Computed values

O_i defect in amorphous In-Ga-Zn oxide, cation ratio In:Ga:Zn = 5:1:6, at a site where it rests at charge 0 as a peroxide ion, with O bonded to Zn at 2.15 Å, In at 2.26 Å, Zn at 2.45 Å, and O bonded to Zn at 2.01 Å, In at 2.23 Å, Ga at 2.32 Å | DD-PBE0 (remark: a learned potential made the glass; not checked against measurements, and a related check on crystals missed; one site in one model) | (0/2-) transition level below the conduction band 0.74 eV | (0/2-) transition level above the valence band 2.11 eV
a-In2O3 containing one V_O, avg. of 13 O sites, NN = 4 In | HSE06 (remark: a learned potential made the glass; not checked against measurements; the RPA puts such levels lower in energy; leaves out sites that trap nothing; some of its traps are shallow in r2SCAN, and may ionise in a larger cell) | (2+/0) transition level below the conduction band -0.59 eV | depth of the ε(+2/0) transition level below the CBM, after any downhill hop at each charge -0.79 eV
self-trapped hole center in the peroxide configuration (q = +2) in amorphous In-Ga-Zn oxide (3:2:1 cation ratio), on atoms within a few Å of an O site at the top of the valence band, originally bonded to Ga at 2.01 Å, In at 2.12 Å, In at 2.12 Å, Zn at 2.15 Å | HISS (remark: a learned potential made the glass; not checked against measurements, and a related check on crystals missed; one site in one model) | (2+/0) transition level below the conduction band 2.17 eV | (2+/0) transition level above the valence band 1.14 eV
F on O's site in amorphous In-Ga oxide (In:Ga = 1:2), at an O site originally bonded to Ga at 1.90 Å, Ga at 1.90 Å, Ga at 1.97 Å, In at 2.54 Å | HSE06 (remark: a learned potential made the glass; not checked against measurements; one site in one model; includes a lasting rearrangement of the glass) | (+/-) transition level below the conduction band -0.98 eV
peroxide O-O dimer (self-trapped holes, defect charge +2) in amorphous In-Zn-O (5:1 In:Zn), residing within a few Å of an O atom with states at the top of the valence band, original first shell: 2 Zn at 1.87 and 1.88 Å, 1 In at 2.07 Å | r2SCAN (remark: a learned potential made the glass; not checked against measurements, and a related check on crystals missed; one site in one model; the holes would rather be in the valence band) | (2+/0) transition level below the conduction band 0.99 eV | (2+/0) transition level above the valence band -0.10 eV
single N-for-O substitution in an amorphous oxide with cation composition In:Ga:Zn = 2:2:1, O site originally coordinated by two Ga at 1.86 and 1.92 Å and one In at 2.17 Å | HSE06 (relaxed in HSE06) (remark: a learned potential made the glass; not checked against measurements, and a related check on crystals missed; the RPA puts such levels lower in energy; one site in one model) | (+/-) transition level below the conduction band 1.13 eV
peroxide defect formed by hole self-trapping (charge state +2) in low-density a-InGaZnO4 (4.75 g/cm³), within a few Å of an O site at EV, initially d(O–Ga) = 1.85 Å, d(O–Zn) = 1.99 Å and d(O–In) = 2.07 Å | HISS (remark: a learned potential made the glass; not checked against measurements, and a related check on crystals missed; one site in one model) | (2+/0) transition level below the conduction band 2.27 eV | (2+/0) transition level above the valence band 0.77 eV
vacant O site in amorphous In–Ga–Zn oxide (In:Ga:Zn = 1:4:1), sample #7, 174 atoms | DD-PBE0 (remark: a learned potential made the glass; not checked against measurements) | depth of the thermodynamic transition level ε(+2/0) below the CBM, using the most stable site for each charge 0.52 eV
single N-for-O substitution in an amorphous oxide with cation composition In:Ga:Zn = 2:1:2, fourfold O site in the pristine host, with Ga at 1.82 Å and In at 2.17, 2.27 and 2.31 Å | HISS (remark: a learned potential made the glass; not checked against measurements, and a related check on crystals missed; a single hole may be bound too weakly; one site in one model) | donor ionization energy (+/0) 1.43 eV | (0/-) acceptor level below the conduction band 1.68 eV | (+/0) donor level above the valence band 1.80 eV | acceptor ionization energy (0/-) 1.55 eV
F on O's site in amorphous In-Zn oxide (In:Zn = 2:1), mean over sites | HISS (remark: a learned potential made the glass; not checked against measurements; only 8 of 16 sites gave a value; some sites trap no further electrons; some of its traps are shallow in r2SCAN, and may ionise in a larger cell) | (+/-) transition level below the conduction band -0.84 eV
interstitial O in amorphous In-Ga-Zn oxide (In:Ga:Zn = 1:3:2), mean over sites | r2SCAN (remark: a learned potential made the glass; not checked against measurements, and a related check on crystals missed; the RPA puts such levels lower in energy) | (0/2-) transition level below the conduction band 1.12 eV
an O vacancy in amorphous In-Ga-Zn oxide (In:Ga:Zn = 4:2:3), 168-atom sample no. 4 | HSE06 (remark: a learned potential made the glass; not checked against measurements; the RPA puts such levels lower in energy) | depth of the thermodynamic transition level ε(+2/0) below the CBM, using the most stable site for each charge -0.31 eV
O_i defect in amorphous In-Ga-Zn oxide, cation ratio In:Ga:Zn = 4:1:1, site-averaged value | HSE06 (remark: a learned potential made the glass; not checked against measurements, and a related check on crystals missed; the RPA puts such levels lower in energy) | (0/2-) transition level below the conduction band 0.71 eV
single F-for-O substitution in an amorphous oxide with cation composition In:Ga:Zn = 5:1:3, fourfold O site in the pristine host, with Zn at 2.10 Å and In at 2.10, 2.12 and 2.33 Å | DD-PBE0 (remark: a learned potential made the glass; not checked against measurements; one site in one model; the ion has left its site, so it's more like an interstitial near a neutral vacancy) | (+/-) transition level below the conduction band -0.48 eV
O at an interstitial site in amorphous Ga-Zn oxide (Ga:Zn = 5:1 at. ratio), at a site where it rests at charge 0 as a peroxide ion, with O bonded to Ga at 1.84 Å, and O bonded to Ga at 1.87 Å, Ga at 1.93 Å | HSE06 (relaxed in HSE06) (remark: a learned potential made the glass; not checked against measurements, and a related check on crystals missed; the RPA puts such levels lower in energy; one site in one model) | (0/2-) transition level below the conduction band 1.68 eV
H at an interstitial site in amorphous Ga-Zn oxide (Ga:Zn = 2:1 at. ratio), sample #5, 168 atoms | DD-PBE0 (remark: a learned potential made the glass; not checked against measurements) | conduction band minimum minus the (+1/-1) transition level from the lowest formation energy over sites in each charge state (only the hydride included for -1) 0.82 eV | depth of the thermodynamic transition level ε(+1/-1) below the CBM, using the most stable site for each charge 0.82 eV
interstitial H in amorphous In-Ga-Zn oxide (In:Ga:Zn = 1:2:1), 171-atom sample no. 5 | HSE06 (relaxed in HSE06) (remark: a learned potential made the glass; not checked against measurements; the RPA puts such levels lower in energy) | conduction band minimum minus the (+1/-1) transition level from the lowest formation energy over sites in each charge state (only the hydride included for -1) -0.32 eV | depth of the thermodynamic transition level ε(+1/-1) below the CBM, using the most stable site for each charge 0.00 eV
one N atom replacing one O atom in amorphous Ga-Zn oxide (Ga:Zn atomic ratio 1:1), O site originally coordinated by Ga (1.80 Å) and two Zn (1.85 and 1.96 Å) | HISS (remark: a learned potential made the glass; not checked against measurements, and a related check on crystals missed; one site in one model) | (+/-) transition level below the conduction band 1.67 eV | (+/-) transition level above the valence band 2.32 eV
one F atom replacing one O atom in amorphous In-Zn oxide (In:Zn atomic ratio 1:5), site-averaged value | DD-PBE0 (remark: a learned potential made the glass; not checked against measurements; some of its traps are shallow in r2SCAN, and may ionise in a larger cell) | (+/-) transition level below the conduction band -0.62 eV
H at an interstitial site in amorphous In-Ga oxide (In:Ga = 3:1 at. ratio), sample mean | r2SCAN (remark: a learned potential made the glass; not checked against measurements; the RPA puts such levels lower in energy; some of its traps are shallow in r2SCAN, and may ionise in a larger cell) | depth of the thermodynamic transition level ε(+1/-1) below the CBM, using the most stable site for each charge -1.01 eV
F on O's site in amorphous In-Ga oxide (In:Ga = 2:1), mean over sites | DD-PBE0 (remark: a learned potential made the glass; not checked against measurements; some of its traps are shallow in r2SCAN, and may ionise in a larger cell) | (+/-) transition level below the conduction band -0.82 eV
an adatom of Sc on free-standing monolayer h-BN | dielectric-dependent range-separated hybrid r2SCAN (remark: the conduction band edge is a weakly bound state; such values missed their lab check) | (2+/+) double donor level below the conduction band 7.36 eV | donor ionization energy (+/0) 3.71 eV
one Cl atom replacing one O atom in amorphous In-Ga oxide (In:Ga atomic ratio 1:1), at an O site with original Ga–O bonds of 1.98 and 2.04 Å and In–O bonds of 2.16 and 2.54 Å | r2SCAN (remark: a learned potential made the glass; not checked against measurements; one site in one model; in a larger cell the conduction band may take its electrons) | (+/-) transition level below the conduction band -1.29 eV
F on O's site in amorphous In-Zn oxide (In:Zn = 1:2), at an O site originally bonded to Zn at 1.92 Å, Zn at 1.99 Å, Zn at 2.08 Å, In at 2.10 Å | DD-PBE0 (remark: a learned potential made the glass; not checked against measurements; one site in one model; a lower form of another sort isn't counted) | (+/-) transition level below the conduction band -0.65 eV
O at an interstitial site in amorphous In-Zn oxide (In:Zn = 1:3 at. ratio), at a site where it rests at charge 0 as a peroxide ion, with O bonded to Zn at 1.94 Å, Zn at 2.08 Å, Zn at 2.15 Å, and O bonded to Zn at 1.99 Å, Zn at 2.14 Å, Zn at 2.29 Å | HISS (remark: a learned potential made the glass; not checked against measurements, and a related check on crystals missed; one site in one model; includes a lasting rearrangement of the glass) | (0/2-) transition level below the conduction band 0.91 eV | (0/2-) transition level above the valence band 2.07 eV
interstitial O in amorphous In-Ga-Zn oxide (In:Ga:Zn = 1:1:4), at a site where it rests at charge 0 as a peroxide ion, with O bonded to Zn at 1.94 Å, Zn at 2.02 Å, Zn at 2.26 Å, and O bonded to In at 2.11 Å, In at 2.19 Å | r2SCAN (remark: a learned potential made the glass; not checked against measurements, and a related check on crystals missed; the RPA puts such levels lower in energy; one site in one model) | (0/2-) transition level below the conduction band 0.59 eV
F on O's site in amorphous Ga2O3, mean over sites | HSE06 (remark: a learned potential made the glass; not checked against measurements) | (+/-) transition level below the conduction band 0.03 eV
single F-for-O substitution in an amorphous oxide with cation composition In:Ga:Zn = 2:1:3, at an O site with original Zn–O bonds of 1.98 and 2.02 Å and In–O bonds of 2.07 and 2.23 Å | r2SCAN (remark: a learned potential made the glass; not checked against measurements; one site in one model; in a larger cell the conduction band may take its electrons; includes a lasting rearrangement of the glass) | (+/-) transition level below the conduction band -1.48 eV
F on O's site in amorphous In-Ga oxide (In:Ga = 1:5), at an O site originally bonded to Ga at 1.87 Å, Ga at 1.89 Å, In at 2.13 Å | HSE06 (relaxed in HSE06) (remark: a learned potential made the glass; not checked against measurements; one site in one model) | (+/-) transition level below the conduction band -0.44 eV